DFT results

| compound | space group | system | functional | remark | result |
|---|---|---|---|---|---|
| gas-phase reaction SnMe2F2 → SnMeF2 + Me | - | - | a collision-limit estimate on r2SCAN-D4//PBE0-D3(BJ) | not checked against measurements | log10 of an upper bound on the high-pressure rate constant in s⁻¹ (200 °C) -10.1; log10 of an upper bound on the high-pressure rate constant in s⁻¹ (300 °C) -5.1; log10 of an upper bound on the high-pressure rate constant in s⁻¹ (400 °C) -1.6 |
| zinc blende InP | F-43m, no. 216 | Sb-for-In substitution, charge state +1, 1 unpaired electron, free-carrier scattering neglected, defect concentration 1 × 10²⁰ cm⁻³ | PBEsol (partly with r2SCAN force constants) + T-matrix and Boltzmann transport | the same calculation in r2SCAN missed its lab check on dopants that give free carriers; leaves out scattering by the defect's spin or reorientation; from a small supercell, whose images affect the defect strongly | lattice thermal conductivity at 300 K (with only the defect's mass change) 50.3 W/(m K) |
| F on O's site in amorphous In-Ga-Zn oxide (In:Ga:Zn = 5:1:6) | - | at an O site originally bonded to Zn at 1.90 Å, Zn at 1.93 Å, In at 2.09 Å, Fermi level at the conduction band minimum, against ½F2 and ½O2 | DFT-HSE06 | a learned potential made the glass; not checked against measurements; one site in one model; the ion has left its site, so it's more like an interstitial near a neutral vacancy; includes a lasting rearrangement of the glass | formation energy (charge -1) 0.51 eV |
| bare C54 TiSi2(001) surface | - | reaction HfCl4 → HfCl3* + Cl*, cell footprint 1.57 nm², gas pressure set to 10 Pa | transition-state theory on optB88-vdW//r2SCAN+rVV10 | r2SCAN+rVV10 missed its lab check on sticking probabilities; an unconfirmed saddle; other bonds change too; the product is barely a minimum; the saddle may be that of another motion; the slab has a lower form; with estimated vibrations | log10 of the reverse rate constant in s⁻¹ (250 °C) 12.7 |
| the gas-phase ligand exchange InCl3 + BH3 → InHCl2 + BH2Cl | - | - | PBE0-D3(BJ)//ωB97X-D3(BJ) | not checked against measurements | reaction enthalpy at 298 K -15.4 kJ/mol |
| amorphous InGaZnO4 of low density (5.24 g/cm³) | - | In atom (bonded to 5 O and 1 H; to 5 O without the defect; 1.94 Å from the defect) at an O vacancy holding one H (charge +1; as H on metal; the missing O was bonded to 2 In and 1 Zn; nearest metals In at 2.0 Å, In at 2.1 Å, Zn at 2.2 Å, Zn at 3.1 Å and Ga at 3.2 Å) | HSE06 on r2SCAN geometries | such values missed their lab check, which had only other elements; a learned potential made the glass | quadrupole coupling C_Q of ¹¹⁵In -160 MHz |
| gas-phase dissociation MoCpCl(CO)2 → MoCl(CO)2 + Cp | - | - | ωB97M-V//ωB97X-D3(BJ) | not checked against measurements; a ground state's spin is unsure | bond dissociation energy at 0 K 3.98 eV |
| BaTiO3 perovskite | - | (110) film at +2% biaxial strain, space group Cm, pseudocubic axes a ≤ b, single domain at 0 K and fixed strain | r2SCAN+rVV10 with PBEsol's Born charges and ε∞ | this method missed its lab check; the cell is polar, so this may be a frozen ferroelectric's response; r2SCAN+rVV10 missed a lab check of how strain shifts anatase's soft mode | polarization induced by 1 MV/cm (normal to the film, in the softer sense) 3.60 μC/cm²; energy density stored at 1 MV/cm (normal to the film, in the softer sense) 1.80 J/cm³ |
| a-Si3N4 with 4.3 NH2/nm² and 4.3 NH/nm² | - | reaction NH2* + toluidine → C7H8N* + NH3 (toluidine = p-toluidine), surface cell area 1.16 nm² | HSE06-D3(BJ)//r2SCAN+rVV10 | r2SCAN+rVV10 missed its lab check on barriers; crowded by its periodic images; its edge-sharing tetrahedra may be unusually reactive; one patch of a glass that a learned potential made; the slab has a lower form | activation barrier (from the adsorbed state) 1.81 eV; transition-state energy (relative to the separated reactants) 0.80 eV |
| monoclinic (P21/c) Hf0.5Zr0.5O2 with Sc on 12.5% of the cation sites and compensating vacancies on 3.12% of the O sites | - | stress-free, one quasi-random Hf14Zr14Sc4O62 cell | r2SCAN+rVV10 | - | mean static permittivity (at fixed strain) 17.8; lowest principal static permittivity (at fixed strain) 15.3; middle principal static permittivity (at fixed strain) 18.7; highest principal static permittivity (at fixed strain) 19.5 |
| [Al(C6H16NO3)(OH)(H2O)4]3+ cation in aqueous media | - | octahedral, singlet, ligand bound by 1 alcohol OH, protonated at alcohol O ×2, amine N and coordinated alcohol O; ligand, in any protonation state: triethanolamine | ωB97M-V/SMD//B3LYP-D4 with 12 explicit outer waters | - | total intrinsic atomic orbital charge on the outer waters 0.67 e |
| amorphous mixed oxide of indium, gallium and zinc in the atomic proportions 1:3:6 | - | O atom (bonded to 2 Ga and 1 Zn; 3.41 Å from the defect) at an O vacancy holding one H (charge -1; as H on metal; the missing O was bonded to 1 In, 1 Ga and 1 Zn; nearest metals Ga at 2.1 Å, Zn at 2.3 Å, Zn at 3.1 Å, In at 3.4 Å and Zn at 3.5 Å) | LAK on r2SCAN geometries | such values missed their lab check; a learned potential made the glass; it may ionize in a larger cell; metals trap two of the electrons, and in HSE06 such forms are almost never as stable as charge +1 | quadrupole coupling C_Q of ¹⁷O 4.66 MHz |
| non-crystalline SiO2 with 4.1 surface OH groups per square nanometer | - | Mo(CO)6 adsorbed on a full inhibitor layer of (dimethylamino)trimethylsilane (bound by SiMe3(NMe2) + H* → SiC3H9* + C2H7N; 2.8 per nm²), cell footprint 1.45 nm², gas pressure set to 10 Pa | transition-state theory on HSE06-D3(BJ)//r2SCAN+rVV10 | not checked against measurements; one patch of a glass that a learned potential made; the slab has a lower form; with estimated vibrations | log10 of the equilibrium fractional coverage by the intact molecule, ignoring reactions (250 °C) -7.4 |
| C | Fd-3m, no. 227 | recoil event initiated on the carbon sublattice, one simulation of a primary knock-on atom with 4 bonds to carbon, 0 K cell of 184 atoms, launched with 35.7 eV roughly 3° off [111] and 3° from head-on toward a bonded neighbor, launch line passing 0.1 Å from the carbon atom 1.5 Å ahead | PBEsol on r2SCAN geometries | not checked against measurements | potential energy over the perfect crystal's (at the trajectory's highest frame) 27.10 eV |
| fivefold site of ScF3(100) | - | reaction Sc(Me2amd)2* + F* + H(Me2amd)(g) → Sc(Me2amd)3* + HF(g) (Me2amd = N,N'-dimethylacetamidinate) at a top Sc atom (originally bonded to 5 F), 1.62 nm² supercell | r2SCAN+rVV10 | not checked against measurements; a state may be metastable; crowded by its periodic images; includes a rearrangement of the surface | reaction energy of the ligand's uptake 0.75 eV |
| SiF2N(CH3)2 on Ni/Si-terminated NiSi(111) | - | - | rev-vdW-DF2 | this method missed its lab check | formation energy (against CH4(g), NH3(g), SiH4(g), HF(g) and H2(g)) -2.78 eV |